Simulation summary

[r2SCAN] HgS2Zn in R3m, no. 160: high-frequency dielectric constant ε_∞ (r2SCAN) = 7.16
[HSE06] CaGeLi2Se4 in I-42m, no. 121: theoretical E_gap = 2.11 eV